1. Al₃In₃P₄As₂ (P3m1, #156): hybrid DFT (HSE06) theoretical VBM–CBM gap 1.6 eV
2. Na₂ThBr₃Cl₃ (P31m, #157): DFT-LDA theoretical VBM–CBM gap 4.3 eV
3. TaAu₅ (C2/m, #12), ε_biax = +3% in the (001) plane: DFT (r2SCAN) theoretical VBM–CBM gap 0.0 eV
4. LuO2 (P-1), on the lattice of YO2: hybrid DFT (HSE06) theoretical VBM–CBM gap 0.0 eV
5. Co5In3 (Im-3m): WC theoretical VBM–CBM gap 0.0 eV
6. CsZnAs (Cmcm, #63): GW (G0W0 from r2SCAN) theoretical VBM–CBM gap 1.1 eV
7. WIr₂Ga (P4/mmm, #123), same cell size and shape as TaIr₂Ga: hybrid DFT (HSE06) theoretical VBM–CBM gap 0.0 eV
8. SrPdIn (C2/m): AM05 theoretical VBM–CBM gap 0.0 eV
9. CuPt-ordered InAlP₂ (R3m, #160), at a pressure of 3 GPa: evGW0@r2SCAN theoretical VBM–CBM gap 2.1 eV; vs measured: Al0.5In0.5P (alloy, F-43m): smallest direct gap = 2.61 eV (film, 6e+17 carriers per cm³, p-type cladding layer in laser structure, photoreflectance)
10. PdGeF₆ (R3̄m, #166): hybrid DFT (HSE06) theoretical VBM–CBM gap 2.7 eV
11. RbMg₄Sb₃ (R3̄m, #166): GW (G0W0 from HSE06) theoretical VBM–CBM gap 1.6 eV
12. GaAlN₂ (P4/mmm, #123), at a pressure of 3 GPa: hybrid DFT (HSE06) theoretical VBM–CBM gap 2.7 eV
13. W₂IrCu (Cmmm, #65): DFT (PBEsol) theoretical VBM–CBM gap 0.0 eV
14. Sc₃InGa₂N₆ (P3m1, #156), same cell size and shape as Sc₃InAl₂N₆: evGW0@PBEsol theoretical VBM–CBM gap 1.5 eV
15. Sr₂GeTe₅ (Cm, #8): hybrid DFT (HSE06) theoretical VBM–CBM gap 0.0 eV
16. ScZnIn (F4̄3m, #216): HSE12s theoretical VBM–CBM gap 0.0 eV